Q: What does r2SCAN+rVV10 give for triclinic Br2 Cl3 Re1 (space group P-1, #2)?
A: The sizes of spin moments (with spin-orbit coupling, Re) is 1.15 μB and the net spin moment (with spin-orbit coupling) is 1.93 μB per formula unit.

Q: What does r2SCAN meta-GGA give for tetragonal Mn1 Rh3 Sn4 Sr2 (space group P-4m2, #115)?
A: The sizes of spin moments (with spin-orbit coupling, Mn) is 3.95 μB.

Q: What does r2SCAN meta-GGA give for Ba3CuSb2O9 (space group Cmc21)?
A: The sizes of spin moments (with spin-orbit coupling, Cu) is 0.65 μB.

Task: estimate the r2SCAN meta-GGA result for graţianite (Bi2MnS4).
Answer: sizes of spin moments (with spin-orbit coupling, Mn) 4.30 μB

Task: estimate the r2SCAN+U result for tetragonal Ra2Cu2Cm2Ti2O11 (space group P4/mmm, #123).
Answer: sizes of spin moments (with spin-orbit coupling, Cu) 0.57 μB

Task: estimate the r2SCAN+rVV10 result for monoclinic La2 Li3 Np1 Se6 (space group C2/m, #12).
Answer: sizes of spin moments (with spin-orbit coupling, Np) 3.57 μB

Task: estimate the r2SCAN+U result for triclinic O18 Th1 U8 (space group P-1, #2).
Answer: sizes of spin moments (with spin-orbit coupling, U) 1.58 μB

Task: estimate the r2SCAN meta-GGA result for hexagonal Co2 Ni1 Sc3 Sn3 (space group P-62m, #189).
Answer: sizes of spin moments (with spin-orbit coupling, Co) 1.17 μB

Q: What does r2SCAN meta-GGA give for orthorhombic In5 Ta1 Ti6 (space group Cmmm, #65)?
A: The sizes of spin moments (with spin-orbit coupling, Ti) is 0.65 μB and the sizes of spin moments (with spin-orbit coupling, Ta) is 0.32 μB.

Q: What does r2SCAN meta-GGA give for monoclinic Na3 Rh2 S6 U1 (space group C2/m, #12)?
A: The sizes of spin moments (with spin-orbit coupling, U) is 1.82 μB.

Task: estimate the r2SCAN meta-GGA result for tetragonal Ag1 Cu2 F7 Tl2 (space group I4/mmm, #139).
Answer: sizes of spin moments (with spin-orbit coupling, Cu) 0.75 μB

Task: estimate the r2SCAN+rVV10 result for trigonal Br6 Ca1 Cs1 Pu1 (space group P-31c, #163).
Answer: sizes of spin moments (with spin-orbit coupling, Pu) 4.64 μB and net spin moment (with spin-orbit coupling) 4.86 μB per formula unit

Task: estimate the r2SCAN+rVV10 result for Rb3NpPu3S8 (space group R-3m).
Answer: sizes of spin moments (with spin-orbit coupling, Np) 3.04 μB, sizes of spin moments (with spin-orbit coupling, Pu) 4.51 μB and net spin moment (with spin-orbit coupling) 17.44 μB per formula unit

Task: estimate the r2SCAN+U result for monoclinic Br1 Fe1 O7 Te3 (space group P21/c, #14).
Answer: sizes of spin moments (with spin-orbit coupling, Fe) 3.83 μB

Q: What does r2SCAN meta-GGA give for tetragonal Al1 Sc6 Sn1 (space group P4/mmm, #123)?
A: The sizes of spin moments (with spin-orbit coupling, Sc) is 0.53 μB and the net spin moment (with spin-orbit coupling) is 4.39 μB per formula unit.

Task: estimate the r2SCAN+rVV10 result for monoclinic Cs1 Ni1 Np1 Se3 (space group P21/m, #11).
Answer: sizes of spin moments (with spin-orbit coupling, Ni) 1.10 μB, sizes of spin moments (with spin-orbit coupling, Np) 3.22 μB and sizes of spin moments (with spin-orbit coupling, Se) 0.11 μB